First-principles data

With r²SCAN+rVV10 with HSE06 band edges, we obtain for cubic Ba₂MgWO₆(100) on tetragonal Ba₃In₂O₆(001) a valence offset (film less substrate) of -0.95 eV and a conduction offset (film less substrate) of 1.22 eV.
Calculations on I-42m Cu2ZnSiTe4(001) on P-4m2 AlGaAs2(100) [zincblende (110)] with r²SCAN+rVV10 with HSE06 band edges yield a valence offset (film less substrate) of 0.79 eV and a conduction offset (film less substrate) of -0.08 eV.
Calculations on cubic AlP(110) on tetragonal AlGaAs₂(100) [zincblende (110)] with r²SCAN+rVV10 (remark: not checked against measurements) yield a valence offset (film less substrate) of -0.91 eV and a conduction offset (film less substrate) of -0.40 eV.
Calculations on cubic CdSe(110) on cubic HfO₂(110) with r²SCAN+rVV10 with HSE06 band edges yield a valence offset (film less substrate) of 1.93 eV and a conduction offset (film less substrate) of -2.11 eV.
Calculations on trigonal SnSe₂(0001) on rhombohedral RbYS₂(11-20) with r²SCAN+rVV10 with HSE06 band edges yield a valence offset (film less substrate) of -0.36 eV and a conduction offset (film less substrate) of -2.31 eV.
With r²SCAN+rVV10 with HSE06 band edges, we obtain for rhombohedral BiI₃(0001) on orthorhombic InS(010) a valence offset (film less substrate) of -0.08 eV.
Calculations on rhombohedral SmSI(0001) on cubic AlP(110) with r²SCAN+rVV10 with HSE06 band edges (remark: 4f levels left out) yield a valence offset (film less substrate) of -0.46 eV and a conduction offset (film less substrate) of 0.45 eV.
With r²SCAN+rVV10 with HSE06 band edges, we obtain for cubic LiH(100) on cubic ZnSe(100) a valence offset (film less substrate) of -0.77 eV and a conduction offset (film less substrate) of 0.85 eV.
With r²SCAN+rVV10 with HSE06 band edges, we obtain for P4/nmm SnO(001) on Pnma LaAsTe(100) a valence offset (film less substrate) of -0.42 eV and a conduction offset (film less substrate) of -0.63 eV.
With r²SCAN+rVV10 with HSE06 band edges, we obtain for orthorhombic AlGaN₂(010) [wurtzite (10-10)] on monoclinic HgCdO₂(100) a valence offset (film less substrate) of -0.11 eV and a conduction offset (film less substrate) of 2.43 eV.
Calculations on Ibam SiS2(110) on Pnma GeS(100) with r²SCAN+rVV10 with HSE06 band edges yield a valence offset (film less substrate) of -1.88 eV and a conduction offset (film less substrate) of 0.31 eV.
Calculations on tetragonal CuInSe₂(110) on tetragonal AlGaAs₂(112) [zincblende (110)], coincidence cell 2 with r²SCAN+rVV10 (remark: not checked against measurements) yield a valence offset (film less substrate) of 0.32 eV and a conduction offset (film less substrate) of -1.04 eV.
With r²SCAN+rVV10, we obtain for cubic Ge(100) on tetragonal MgSiAs₂(001), coincidence cell 2 (remark: this method missed its lab check) a valence offset (film less substrate) of 1.59 eV and a conduction offset (film less substrate) of 0.52 eV.
Calculations on orthorhombic GdScO₃(001) on tetragonal InGaP₂(100) [zincblende (110)] with r²SCAN+rVV10 with HSE06 band edges (remark: 4f levels left out) yield a valence offset (film less substrate) of -2.39 eV and a conduction offset (film less substrate) of 2.12 eV.
Calculations on tetragonal PbClF(001) on tetragonal PbTiO₃(100) with r²SCAN+rVV10 with HSE06 band edges yield a valence offset (film less substrate) of -2.53 eV.
With r²SCAN+rVV10 with HSE06 band edges, we obtain for cubic NaI(110) on orthorhombic GdAlO₃(100) (remark: 4f levels left out) a valence offset (film less substrate) of 1.50 eV and a conduction offset (film less substrate) of -0.87 eV.
Calculations on P42/ncm AuBr(001) on F-43m CdS(100) with r²SCAN+rVV10 with HSE06 band edges yield a valence offset (film less substrate) of -0.24 eV and a conduction offset (film less substrate) of 0.15 eV.
With r²SCAN+rVV10 with HSE06 band edges, we obtain for tetragonal InGaAs₂(112) [zincblende (110)] on cubic HoAuSn(110) (remark: 4f levels left out) a valence offset (film less substrate) of -0.65 eV and a conduction offset (film less substrate) of -0.13 eV.
With r²SCAN+rVV10 with HSE06 band edges, we obtain for cubic SrN₂O₆(100) on cubic Cu₃TaSe₄(100) a valence offset (film less substrate) of -4.50 eV and a conduction offset (film less substrate) of -1.11 eV.
With r²SCAN+rVV10 with HSE06 band edges, we obtain for cubic ZnTe(110) on orthorhombic Si₂N₂O(100) a valence offset (film less substrate) of 2.01 eV and a conduction offset (film less substrate) of -2.61 eV.
With r²SCAN+rVV10 with HSE06 band edges, we obtain for monoclinic Bi₂Se₃O₁₀(110) on monoclinic CaAl₄O₇(11-1) a valence offset (film less substrate) of -0.94 eV.
Calculations on hexagonal BaNiO₃(10-10) on trigonal Te(10-10) with r²SCAN+rVV10 with HSE06 band edges yield a valence offset (film less substrate) of -1.61 eV and a conduction offset (film less substrate) of 1.18 eV.
With r²SCAN+rVV10 with HSE06 band edges, we obtain for cubic CaTe(100) on monoclinic As₂Se₃(010) a valence offset (film less substrate) of 0.90 eV and a conduction offset (film less substrate) of 0.96 eV.
Calculations on F-43m AlAs(110) on I-42d MgGeAs2(110) with r²SCAN+rVV10 (remark: not checked against measurements) yield a valence offset (film less substrate) of -0.22 eV and a conduction offset (film less substrate) of 0.24 eV.
Calculations on cubic Cs₂GeF₆(110) on cubic CsAu(110) with r²SCAN+rVV10 with HSE06 band edges yield a valence offset (film less substrate) of -6.55 eV and a conduction offset (film less substrate) of 1.17 eV.
Calculations on I-42m Cu2ZnGeSe4(101) on P63/mmc MoS2(0001) with r²SCAN+rVV10 with HSE06 band edges yield a valence offset (film less substrate) of -0.07 eV and a conduction offset (film less substrate) of -0.72 eV.
Calculations on P21/c Pb2O3(100) on P-43m Cu3VSe4(110) with r²SCAN+rVV10 with HSE06 band edges yield a valence offset (film less substrate) of -1.37 eV and a conduction offset (film less substrate) of -1.08 eV.
Calculations on orthorhombic Sc₂S₃(001) on orthorhombic GeS(001) with r²SCAN+rVV10 with HSE06 band edges yield a valence offset (film less substrate) of -0.82 eV and a conduction offset (film less substrate) of -0.58 eV.
With r²SCAN+rVV10 with HSE06 band edges, we obtain for F-43m CdTe(110) on F-43m GaN(110) a valence offset (film less substrate) of 1.03 eV and a conduction offset (film less substrate) of -0.68 eV.
With r²SCAN+rVV10 with HSE06 band edges, we obtain for rhombohedral MgCO₃(10-14) on rhombohedral AlF₃(10-14) a valence offset (film less substrate) of 1.82 eV and a conduction offset (film less substrate) of -1.77 eV.
Calculations on cubic RbAu(110) on cubic CaSe(100) with r²SCAN+rVV10 with HSE06 band edges yield a valence offset (film less substrate) of 1.55 eV and a conduction offset (film less substrate) of -1.12 eV.
With r²SCAN+rVV10 with HSE06 band edges, we obtain for cubic TaRuSb(110) on tetragonal HfO₂(100) a valence offset (film less substrate) of 3.81 eV and a conduction offset (film less substrate) of -1.25 eV.